Calculated properties

We ran PBEsol on CsRb2ReO4 (I-42m) and found that its energy difference ΔE with respect to the I-4 ordered configuration is -5.394 meV per atom.

When BeZnSiGeAs4 (P1) is calculated with Hartree-Fock (remark: doubtful: it includes the strain energy of another functional's geometry), the energy difference ΔE with respect to the I-4 ordered configuration is -3.979 meV per atom.

We ran PET-OMat-S+D3(BJ) (machine-learned potential) on Cd2SnGeP4 (Fmm2) and found that its energy difference ΔE with respect to the I-4 ordered configuration is 34.70 meV per atom.

When BeZnGe2N4 (I-42m) is calculated with RPA@r2SCAN, the energy difference ΔE with respect to the I-4 ordered configuration is -4.152 meV per atom.

When BeZnSi2P4 (Ama2) is calculated with r2SCAN, the energy difference ΔE with respect to the I-4 ordered configuration is 70.91 meV per atom.

We ran MS2 on CuAgAl2Te4 (P1) (remark: doubtful: it includes the strain energy of another functional's geometry) and found that its energy difference ΔE with respect to the I-4 ordered configuration is 49.49 meV per atom.

We ran HSE06 on Ag2SbGaSe4 (Ama2) (remark: doubtful: it includes the strain energy of another functional's geometry) and found that its energy difference ΔE with respect to the I-4 ordered configuration is 32.58 meV per atom.

We ran r2SCAN0 on MgZnSn2As4 (Ama2) (remark: doubtful: it includes the strain energy of another functional's geometry) and found that its energy difference ΔE with respect to the I-4 ordered configuration is 42.63 meV per atom.